Computed values

When Cu hopping between interstitial positions in hexagonal germanium oxide (path: the lowest for long-range travel along one line, charge +1) is calculated with DFT-HSE06 (remark: not checked against measurements), the lowest principal component of the activation elastic dipole tensor, transition state minus the orientation average of the ground state (positive if the crystal expands) is -1.2 eV, the middle principal value of the elastic dipole difference between the transition state and the orientational average of the ground state, positive for expansion is 0.0 eV and the max. principal value of the migration dipole tensor, transition state minus orientational average of the ground state (> 0 for expansion) is 1.6 eV.
We ran harmonic transition-state theory on RPBE//rev-vdW-DF2 on the reaction Al(CH3CH(CH2)CH3)3Cl* → Al(CH3CH(CH2)CH3)2Cl* + CH3CH(CH2)CH3* on Al/Rh-terminated RhAl(110) (remark: an adsorbate has partly split) and found that its common logarithm of the rate constant of the back reaction in s⁻¹ per site, at 300 °C and unit coverages is 2.4.
When adsorbed CH₂CHCHCHCCH on Al-terminated θ-CuAl₂(001) is calculated with optB88-vdW//rev-vdW-DF2 (remark: the same calculation in rev-vdW-DF2 missed its lab check), the surface binding energy of the adsorbate, Eb (negative if bound) is -3.19 eV and the ΔEf [CH₄(g)/H₂(g) reference] is 5.93 eV.
When an H atom (neighbours Ga at 1.58 Å (which has 3 O), Zn at 2.07 Å (3 O); nearest O at 2.84 and 2.85 Å) at an O vacancy holding one H (charge -1; as H on metal; the missing O was bonded to 2 Ga and 1 Zn; nearest metals Ga at 1.8 Å, Zn at 2.0 Å, Ga at 2.8 Å, Zn at 3.1 Å and Zn at 3.6 Å) in amorphous InGaZnO4 of low density (5.24 g/cm³) is calculated with LAK on r2SCAN geometries (remark: such values missed their lab check, which had only other elements; a learned potential made the glass; it may ionize in a larger cell; metals trap two of the electrons, and in HSE06 such forms are almost never as stable as charge +1), the ²H quadrupole coupling C_Q (eQV_zz/h) is 0.075 MHz and the asymmetry ηQ of the quadrupole coupling tensor is 0.16.
When the reaction Ru(PhEt)(chd)* → Ru(cyclo[CH2CHCHCHCHCH])(PhEt)* + H* on Ru(0001) precovered with 5.0 H per nm² (1.59 nm² cell, PhEt: ethylbenzene, chd: 1,3-cyclohexadiene) is calculated with harmonic transition-state theory on r2SCAN+rVV10//rev-vdW-DF2 (remark: the same calculation in rev-vdW-DF2 missed its lab check on clean surfaces' barriers; the search may have missed a lower arrangement of the layer; any barrier to entering the layer is left out; may be too fast, as any rise to the separated fragments isn't counted), the decadic logarithm of the reactive sticking coefficient at 300 °C in the absence of blocking by the layer is 0.0.
We ran r2SCAN+rVV10 on the etch step *NH + HBr(g) → Br (on 1 Si) + *NH-H (HBr splitting its H-Br bond; once the site has reacted with 1 HBr) on clean β-Si₃N₄(101̄0) surface (cell area 1.32 nm²) (remark: not checked against measurements; a barrierless path may exist; other bonds change too) and found that its Ea,rev is 3.69 eV.
When Ag on a lattice site in Si (elemental silicon) (charge 0, spin 1/2, about Cs symmetry, nucleus: Si with 3 Si at 2.32 to 2.35 Å and 1 Ag at 2.48 Å, 3.97 Å from the atom with the most spin) is calculated with PBEsol on HSE06 geometries (remark: not the lowest state that a search found; not HSE06's ground state; may be spin-contaminated; sensitive to the k-mesh), the N↑ − N↓ in the atom's Voronoi cell is -0.164 electrons.
We ran RPA on the Σ5 (210)[001] symmetric tilt grain boundary in diamond-cubic C (remark: not checked against measurements; a coarse k-mesh) and found that its grain-boundary energy, γGB is 2.858 J m⁻².
We ran ωB97M-V//r2SCAN+rVV10 on the reaction O-H* + MoO2Cl2 → O-MoO2Cl* + HCl at a full inhibitor layer of pinacolborane (bound by HBpin + H* → BC6H12O2* + H2; 2.8 per nm²) on amorphous SiO₂ surface with an OH density of 4.1 nm⁻² (surface cell area 1.45 nm²) (remark: not checked against measurements; one patch of a glass that a learned potential made; the reference layer relaxed to a lower form; the slab has a lower form) and found that its transition-state energy relative to the separated reactants is 1.04 eV, its barrier height measured from the adsorbed state is 1.55 eV, its reaction energy from the separated reactants to the adsorbed products is 0.85 eV and its ΔE_rxn (separated reactants → separated products) is 0.82 eV.
We ran r2SCAN+rVV10 on rutile-structured TiO₂ ((111) thin film, in-plane strain 25% of that for lattice matching to RhO₂, film space group C2/m) (remark: not checked against measurements; its symmetry isn't settled) and found that its theoretical VBM–CBM gap is 2.2 eV.
We ran DFT-PBEsol on polar orthorhombic (Pca21) ZrO2 with Gd on 12.5% of the cation sites and compensating vacancies on 3.12% of the O sites ((111) film at 0% biaxial strain, one quasi-random Zr28Gd4O62 cell) (remark: not checked against measurements; a more distorted form of the stress-free polar phase is lower) and found that its cell parameter a is 5.274 angstrom, its b-axis length is 5.104 angstrom and its c-axis length is 5.160 angstrom.
When the (100) facet of TiN, N/Ti-terminated, with adsorbed CO (supercell area of 1.07 nm²) is calculated with rev-vdW-DF2 (remark: not checked against measurements; at best metastable in rev-vdW-DF2; a forced packing, past saturation), the mean adsorption energy per adsorbate at 15.8 per nm² (negative values mean binding) is -0.08 eV.
We ran DFT-HSE06 on Ru at an interstitial site in GaN (gallium(III) nitride) (energetically preferred configuration in each charge state) (remark: the spin is unsure; not checked against measurements) and found that its hydrostatic strain-induced shift in formation energy for charge state q = 0 at ΔV/V = -1.5% is 399 meV, its hydrostatic strain-induced shift in formation energy for charge state q = 0 at ΔV/V = +1.5% is -385 meV, its change in defect formation energy at -2% biaxial strain in the (001) plane for charge state 0 is 640 meV, its change in defect formation energy at +2% biaxial strain in the (001) plane for charge state 0 is -638 meV, its ΔE_form (-1% strain, uniaxial stress ∥ [100], q = 0, most stable orientation) is 100 meV and its ΔE_form (+1% strain, uniaxial stress ∥ [100], q = 0, most stable orientation) is -118 meV.
We ran r2SCAN+rVV10 on α-In₂Se₃-like monolayer In₂S₃ (at -4% biaxial strain, uniform polarization reversal at fixed lattice, starting with the fourfold metal below and sixfold above, s is the path length over all atoms) (remark: not checked against measurements) and found that its electrostatic potential jump across the slab at s = 2.12 Å, top minus bottom vacuum is -0.22 V and its electrostatic potential jump across the slab at s = 2.38 Å, top minus bottom vacuum is 0.00 V.
When the reaction Al(CF3COO)* + CF3COOH(g) → Al(CF3COO)2* + H* (on O) at a top Al atom (originally bonded to 3 O) on bare (0001) surface of α-Al₂O₃ (1.37 nm² supercell) is calculated with HSE06-D3(BJ)//r2SCAN+rVV10 (remark: not checked against measurements; a state may be metastable), the ligand uptake energy (negative = exothermic) is -3.06 eV.
When a C atom (bonded to 2 H, O and C) of intact adsorbed EtOH on uncovered (111) face of aluminum (adsorbed at an areal density of 0.91/nm²) is calculated with RPBE ΔSCF on r2SCAN+rVV10 geometries (remark: not checked against measurements; the hole is probably overscreened in this small cell), the core-level C 1s binding-energy shift (relative to C bonded to 2 H, O and C in gaseous EtOH, after adding the adsorbate-free surface's work function) is -1.04 eV.
When the reaction [C5H13O2Si]* + Mo(PhEt)2 → [C5H13O2Si]Mo(PhEt)* + PhEt (Mo(PhEt)2 = bis(ethylbenzene)molybdenum) at a full inhibitor layer of trimethoxy(propyl)silane (bound by Si(nPr)(OMe)3 → SiC5H13O2* + CH2O* + ½ H2; 2.0 per nm²) on clean (110) facet of Mo (surface cell area 1.54 nm²) is calculated with optB88-vdW//r2SCAN+rVV10 (remark: not checked against measurements), the ΔE_rxn (separated reactants → separated products) is 0.84 eV.
When an O atom (bonded to 2 In and 1 Ga; 3.34 Å from the defect) at interstitial H (charge -1; as a hydroxyl; nearest metals Zn at 2.3 Å, Ga at 2.5 Å, In at 2.7 Å, In at 2.7 Å and In at 2.7 Å) in amorphous 3:2:1 indium-gallium-zinc oxide is calculated with HSE06 on r2SCAN geometries (remark: such values missed their lab check; a learned potential made the glass; it may ionize in a larger cell; metals trap two of the electrons, and in HSE06 such forms are almost never as stable as charge +1; includes a lasting rearrangement of the glass), the ¹⁷O QCC (C_Q) is 5.62 MHz.
When an O atom (bonded to 2 Ga and 2 Zn; 3.77 Å from the defect) at interstitial H (charge +1; as a hydroxyl; nearest metals Ga at 2.5 Å, Ga at 2.6 Å, In at 2.9 Å, In at 3.3 Å and Zn at 3.5 Å) in amorphous 1:3:2 indium-gallium-zinc oxide is calculated with DFT-r2SCAN (remark: such values missed their lab check; a learned potential made the glass; the sign means little, as η is near 1), the ¹⁷O QCC (C_Q) is 2.76 MHz and the asymmetry ηQ of the quadrupole coupling tensor is 0.99.
When Ni hopping between interstitial positions in β-gallia in C2/m, #12 (path: the lowest for long-range travel along one line, charge +2) is calculated with DFT-HSE06 (remark: not checked against measurements), the migration energy ΔEm is 0.63 eV.
When the aqueous conversion of [In(CH4N2O)(H2O)5]³⁺ (octahedral, singlet, ligand bound by 1 carbonyl O) to [In(CH4N2O)(H2O)6]³⁺ (pentagonal bipyramidal, singlet, ligand bound by 1 carbonyl O) (balanced by liquid water; ligand, in any protonation state: urea) is calculated with LC-ωPBE-D3(BJ)/SMD//B3LYP-D4 with no outer waters (remark: not checked against measurements), the ΔG° at 25 °C is 24.3 kJ/mol.
When gaseous Ga2(tBu-dad)2H2 (from the crystal with space group P21/c, 2 formula units per primitive cell, an ordered model of a disordered crystal) is calculated with rev-vdW-DF2, the magnitude of the molecular dipole is 0.00 D and the average Ga–N bond length is 1.997 angstrom.
We ran CCSD(T)//ωB97X-D3(BJ) on the gas-phase dissociation 1-C6H12 → CH2CHCH2CH2CH2 + CH3 (parent molecule: 1-hexene) (remark: not checked against measurements) and found that its D_0 is 3.77 eV.
We ran ωB97X-D3(BJ) on gaseous TaEtCl4⁺ (doublet, cation of: tetrachloro(ethyl)tantalum) and found that its Ta(center)–C(ligand) distance is 2.710 angstrom, its Ta(center)–Cl(ligand) distance is 2.226 angstrom, its smallest angle subtended at tantalum by its carbon and chlorine neighbours is 80 °, its largest ∠C–Ta–Cl is 180 °, its narrowest Cl–Ta–Cl angle is 100 ° and its largest angle subtended at Ta by two Cl atoms is 118 °.